Task: estimate the HSE06 + Boltzmann transport with a constant relaxation time result for tetragonal HfCo2Si2 (I4/mmm) (r2SCAN structure) (remark: the same calculation in r2SCAN missed its lab check on Hall coefficients for a constant mean free path; a component's sign depends on the scattering that is assumed).
Answer: ordinary R_H (B ∥ a, B → 0, 295 K) 1.37 ×10⁻¹⁰ m³/C, ordinary Hall resistivity per unit field ρ_H/B at 295 K for weak B along c (negative for electron-like conduction) 0.561 ×10⁻¹⁰ m³/C and ordinary Hall coefficient R_0 in the weak-field limit at 295 K, averaged over directions (negative for electron-like carriers) 1.10 ×10⁻¹⁰ m³/C

Q: What does LAK + Boltzmann transport with a constant relaxation time give for orthorhombic Rh5Ga2As (Pbam) (r2SCAN structure, axes c < a < b) (remark: the same calculation in r2SCAN missed its lab check on Hall coefficients for a constant mean free path)?
A: The ordinary R_H (B ∥ a, B → 0, 295 K) is 1.71 ×10⁻¹⁰ m³/C, the ordinary R_H at 295 K (H ∥ b, low-field limit, negative if electron-like) is 2.77 ×10⁻¹⁰ m³/C, the ordinary Hall resistivity per unit field ρ_H/B at 295 K for weak B along c (negative for electron-like conduction) is 1.97 ×10⁻¹⁰ m³/C and the ordinary Hall coefficient R_0 in the weak-field limit at 295 K, averaged over directions (negative for electron-like carriers) is 2.15 ×10⁻¹⁰ m³/C.

Task: estimate the r2SCAN + Boltzmann transport with a constant relaxation time result for orthorhombic Y2CuGe6 (Amm2) (r2SCAN structure, axes b < a < c) (remark: this method missed its lab check on Hall coefficients for a constant mean free path).
Answer: ordinary R_H (B ∥ a, B → 0, 295 K) 2.88 ×10⁻¹⁰ m³/C, ordinary R_H at 295 K (H ∥ b, low-field limit, negative if electron-like) 8.89 ×10⁻¹⁰ m³/C, ordinary Hall resistivity per unit field ρ_H/B at 295 K for weak B along c (negative for electron-like conduction) 1.83 ×10⁻¹⁰ m³/C and ordinary Hall coefficient R_0 in the weak-field limit at 295 K, averaged over directions (negative for electron-like carriers) 4.53 ×10⁻¹⁰ m³/C

Q: What does HSE06 + Boltzmann transport with a constant mean free path give for orthorhombic Zr3Rh5 (Cmcm) (r2SCAN structure, axes b < c < a) (remark: the same calculation in r2SCAN missed its lab check; a component's sign depends on the scattering that is assumed)?
A: The ordinary R_H (B ∥ a, B → 0, 295 K) is 0.755 ×10⁻¹⁰ m³/C, the ordinary R_H at 295 K (H ∥ b, low-field limit, negative if electron-like) is 0.127 ×10⁻¹⁰ m³/C, the ordinary Hall resistivity per unit field ρ_H/B at 295 K for weak B along c (negative for electron-like conduction) is 2.74 ×10⁻¹⁰ m³/C and the ordinary Hall coefficient R_0 in the weak-field limit at 295 K, averaged over directions (negative for electron-like carriers) is 1.21 ×10⁻¹⁰ m³/C.

Task: estimate the LAK + Boltzmann transport with a constant mean free path result for BaPt2 (Fd-3m) (r2SCAN structure) (remark: the same calculation in r2SCAN missed its lab check; the mean Hall coefficient's sign depends on the scattering that is assumed).
Answer: ordinary R_H (295 K, B → 0) -4.28 ×10⁻¹⁰ m³/C

Q: What does RPBE + Boltzmann transport with electron-phonon scattering give for trigonal IrTe2 (P-3m1) (remark: the same calculation in r2SCAN missed its lab check on Hall coefficients for a constant mean free path; without dispersion, so weakly bound layers or chains may lie too far apart)?
A: The ordinary R_H (B ∥ a, B → 0, 295 K) is -0.319 ×10⁻¹⁰ m³/C, the ordinary Hall resistivity per unit field ρ_H/B at 295 K for weak B along c (negative for electron-like conduction) is -2.01 ×10⁻¹⁰ m³/C, the ordinary Hall coefficient R_0 in the weak-field limit at 295 K, averaged over directions (negative for electron-like carriers) is -0.883 ×10⁻¹⁰ m³/C and the lattice-scattering-limited Hall mobility at 295 K based on averages over directions is 1.2 cm2/V·s.

Task: estimate the PBEsol + Boltzmann transport with a constant relaxation time result for CaAuSn (Imm2) (r2SCAN structure, axes a < b < c) (remark: the same calculation in r2SCAN missed its lab check on Hall coefficients for a constant mean free path; a component's sign depends on the scattering that is assumed; so anisotropic that a polycrystal's value can lie far from the mean).
Answer: ordinary R_H (B ∥ a, B → 0, 295 K) 2.57 ×10⁻¹⁰ m³/C, ordinary R_H at 295 K (H ∥ b, low-field limit, negative if electron-like) 26.9 ×10⁻¹⁰ m³/C, ordinary Hall resistivity per unit field ρ_H/B at 295 K for weak B along c (negative for electron-like conduction) 1.64 ×10⁻¹⁰ m³/C and ordinary Hall coefficient R_0 in the weak-field limit at 295 K, averaged over directions (negative for electron-like carriers) 10.4 ×10⁻¹⁰ m³/C

Task: estimate the r2SCAN + Boltzmann transport with a constant relaxation time result for hexagonal LuCuSi (P6_3/mmc) (r2SCAN structure) (remark: this method missed its lab check on Hall coefficients for a constant mean free path; the mean Hall coefficient's sign depends on the scattering that is assumed).
Answer: ordinary R_H (B ∥ a, B → 0, 295 K) 11.3 ×10⁻¹⁰ m³/C, ordinary Hall resistivity per unit field ρ_H/B at 295 K for weak B along c (negative for electron-like conduction) 10.9 ×10⁻¹⁰ m³/C and ordinary Hall coefficient R_0 in the weak-field limit at 295 K, averaged over directions (negative for electron-like carriers) 11.1 ×10⁻¹⁰ m³/C

Q: What does r2SCAN + Boltzmann transport with a constant mean free path give for tetragonal Pt5TlP (P4/mmm) (r2SCAN structure) (remark: this method missed its lab check; a component's sign depends on the scattering that is assumed)?
A: The ordinary R_H (B ∥ a, B → 0, 295 K) is -1.17 ×10⁻¹⁰ m³/C, the ordinary Hall resistivity per unit field ρ_H/B at 295 K for weak B along c (negative for electron-like conduction) is 19.6 ×10⁻¹⁰ m³/C and the ordinary Hall coefficient R_0 in the weak-field limit at 295 K, averaged over directions (negative for electron-like carriers) is 5.75 ×10⁻¹⁰ m³/C.

Task: estimate the HSE06 + Boltzmann transport with a constant relaxation time result for tetragonal LuNi4P2 (P4_2/mnm) (r2SCAN structure) (remark: the same calculation in r2SCAN missed its lab check on Hall coefficients for a constant mean free path).
Answer: ordinary R_H (B ∥ a, B → 0, 295 K) 4.01 ×10⁻¹⁰ m³/C, ordinary Hall resistivity per unit field ρ_H/B at 295 K for weak B along c (negative for electron-like conduction) 9.09 ×10⁻¹⁰ m³/C and ordinary Hall coefficient R_0 in the weak-field limit at 295 K, averaged over directions (negative for electron-like carriers) 5.70 ×10⁻¹⁰ m³/C

Q: What does HSE06 + Boltzmann transport with a constant mean free path give for TiOsSi (Ima2) (r2SCAN structure, axes c < a < b) (remark: the same calculation in r2SCAN missed its lab check; a component's sign depends on the scattering that is assumed; so anisotropic that a polycrystal's value can lie far from the mean)?
A: The ordinary R_H (B ∥ a, B → 0, 295 K) is -2.93 ×10⁻¹⁰ m³/C, the ordinary R_H at 295 K (H ∥ b, low-field limit, negative if electron-like) is 11.1 ×10⁻¹⁰ m³/C, the ordinary Hall resistivity per unit field ρ_H/B at 295 K for weak B along c (negative for electron-like conduction) is -11.3 ×10⁻¹⁰ m³/C and the ordinary Hall coefficient R_0 in the weak-field limit at 295 K, averaged over directions (negative for electron-like carriers) is -1.05 ×10⁻¹⁰ m³/C.

Q: What does r2SCAN+SOC + Boltzmann transport with a constant relaxation time give for tetragonal Pt5TlSi (P4/mmm) (r2SCAN structure) (remark: the same calculation in r2SCAN missed its lab check on Hall coefficients for a constant mean free path)?
A: The ordinary R_H (B ∥ a, B → 0, 295 K) is 6.18 ×10⁻¹⁰ m³/C, the ordinary Hall resistivity per unit field ρ_H/B at 295 K for weak B along c (negative for electron-like conduction) is 2.61 ×10⁻¹⁰ m³/C and the ordinary Hall coefficient R_0 in the weak-field limit at 295 K, averaged over directions (negative for electron-like carriers) is 4.99 ×10⁻¹⁰ m³/C.

Q: What does PBEsol + Boltzmann transport with a constant mean free path give for orthorhombic Zr2Al3 (Fdd2) (r2SCAN structure, axes c < a < b) (remark: the same calculation in r2SCAN missed its lab check; so anisotropic that a polycrystal's value can lie far from the mean)?
A: The ordinary R_H (B ∥ a, B → 0, 295 K) is 5.07 ×10⁻¹⁰ m³/C, the ordinary R_H at 295 K (H ∥ b, low-field limit, negative if electron-like) is 2.63 ×10⁻¹⁰ m³/C, the ordinary Hall resistivity per unit field ρ_H/B at 295 K for weak B along c (negative for electron-like conduction) is 6.84 ×10⁻¹⁰ m³/C and the ordinary Hall coefficient R_0 in the weak-field limit at 295 K, averaged over directions (negative for electron-like carriers) is 4.85 ×10⁻¹⁰ m³/C.

Q: What does r2SCAN+SOC + Boltzmann transport with a constant relaxation time give for cubic Laves phase YRh2 (r2SCAN structure) (remark: the same calculation in r2SCAN missed its lab check on Hall coefficients for a constant mean free path)?
A: The ordinary R_H (295 K, B → 0) is 1.43 ×10⁻¹⁰ m³/C.

Q: What does PBEsol + Boltzmann transport with a constant mean free path give for monoclinic La6Ge3I5 (C2/m) (r2SCAN structure, axes b < c < a) (remark: the same calculation in r2SCAN missed its lab check; without dispersion, so weakly bound layers or chains may lie too far apart; so anisotropic that a polycrystal's value can lie far from the mean)?
A: The ordinary Hall coefficient R_0 in the weak-field limit at 295 K, averaged over directions (negative for electron-like carriers) is -28.2 ×10⁻¹⁰ m³/C.

Task: estimate the HSE06 + Boltzmann transport with a constant mean free path result for orthorhombic Y3Rh2Si3 (Cmcm) (r2SCAN structure, axes a < b < c) (remark: the same calculation in r2SCAN missed its lab check; the mean Hall coefficient's sign depends on the scattering that is assumed).
Answer: ordinary R_H (B ∥ a, B → 0, 295 K) -10.9 ×10⁻¹⁰ m³/C, ordinary R_H at 295 K (H ∥ b, low-field limit, negative if electron-like) -0.606 ×10⁻¹⁰ m³/C, ordinary Hall resistivity per unit field ρ_H/B at 295 K for weak B along c (negative for electron-like conduction) -0.197 ×10⁻¹⁰ m³/C and ordinary Hall coefficient R_0 in the weak-field limit at 295 K, averaged over directions (negative for electron-like carriers) -3.90 ×10⁻¹⁰ m³/C

Q: What does r2SCAN+SOC + Boltzmann transport with a constant relaxation time give for NaTl (Cmcm) (r2SCAN structure, axes c < b < a) (remark: the same calculation in r2SCAN missed its lab check on Hall coefficients for a constant mean free path; a component's sign depends on the scattering that is assumed; so anisotropic that a polycrystal's value can lie far from the mean)?
A: The ordinary R_H (B ∥ a, B → 0, 295 K) is -0.825 ×10⁻¹⁰ m³/C, the ordinary R_H at 295 K (H ∥ b, low-field limit, negative if electron-like) is -9.04 ×10⁻¹⁰ m³/C, the ordinary Hall resistivity per unit field ρ_H/B at 295 K for weak B along c (negative for electron-like conduction) is -2.88 ×10⁻¹⁰ m³/C and the ordinary Hall coefficient R_0 in the weak-field limit at 295 K, averaged over directions (negative for electron-like carriers) is -4.25 ×10⁻¹⁰ m³/C.

Q: What does PBEsol + Boltzmann transport with a constant mean free path give for La3V2N6 (I4/mmm) (r2SCAN structure) (remark: the same calculation in r2SCAN missed its lab check; so anisotropic that a polycrystal's value can lie far from the mean)?
A: The ordinary R_H (B ∥ a, B → 0, 295 K) is -18.1 ×10⁻¹⁰ m³/C, the ordinary Hall resistivity per unit field ρ_H/B at 295 K for weak B along c (negative for electron-like conduction) is -4.67 ×10⁻¹⁰ m³/C and the ordinary Hall coefficient R_0 in the weak-field limit at 295 K, averaged over directions (negative for electron-like carriers) is -13.6 ×10⁻¹⁰ m³/C.

Q: What does r2SCAN+SOC + Boltzmann transport with a constant relaxation time give for hexagonal LaAg3Al2 (P6/mmm) (r2SCAN structure) (remark: the same calculation in r2SCAN missed its lab check on Hall coefficients for a constant mean free path)?
A: The ordinary R_H (B ∥ a, B → 0, 295 K) is 0.111 ×10⁻¹⁰ m³/C, the ordinary Hall resistivity per unit field ρ_H/B at 295 K for weak B along c (negative for electron-like conduction) is 5.40 ×10⁻¹⁰ m³/C and the ordinary Hall coefficient R_0 in the weak-field limit at 295 K, averaged over directions (negative for electron-like carriers) is 1.87 ×10⁻¹⁰ m³/C.

Q: What does LAK + Boltzmann transport with a constant mean free path give for V-phase Sc2AlSi2 (r2SCAN structure) (remark: the same calculation in r2SCAN missed its lab check)?
A: The ordinary R_H (B ∥ a, B → 0, 295 K) is 3.30 ×10⁻¹⁰ m³/C, the ordinary Hall resistivity per unit field ρ_H/B at 295 K for weak B along c (negative for electron-like conduction) is -6.90 ×10⁻¹⁰ m³/C and the ordinary Hall coefficient R_0 in the weak-field limit at 295 K, averaged over directions (negative for electron-like carriers) is -0.100 ×10⁻¹⁰ m³/C.

Q: What does r2SCAN+SOC + Boltzmann transport with a constant mean free path give for δ-TaN (Fm-3m) (r2SCAN structure) (remark: the same calculation in r2SCAN missed its lab check; the lattice has imaginary phonons at 295 K in one or more functionals)?
A: The ordinary R_H (295 K, B → 0) is -0.399 ×10⁻¹⁰ m³/C.

Task: estimate the PBEsol + Boltzmann transport with a constant relaxation time result for CsCl-type YTl (r2SCAN structure) (remark: the same calculation in r2SCAN missed its lab check on Hall coefficients for a constant mean free path).
Answer: ordinary R_H (295 K, B → 0) -10.2 ×10⁻¹⁰ m³/C

Task: estimate the PBEsol + Boltzmann transport with electron-phonon scattering result for cubic Na2CdPb (F-43m) (remark: the same calculation in r2SCAN missed its lab check on Hall coefficients for a constant mean free path).
Answer: ordinary R_H (295 K, B → 0) -24.1 ×10⁻¹⁰ m³/C and lattice-scattering-limited Hall mobility at 295 K 92 cm2/V·s

Q: What does HSE06 + Boltzmann transport with a constant mean free path give for Li2IrIn (F-43m) (r2SCAN structure) (remark: the same calculation in r2SCAN missed its lab check; the mean Hall coefficient's sign depends on the scattering that is assumed)?
A: The ordinary R_H (295 K, B → 0) is -0.494 ×10⁻¹⁰ m³/C.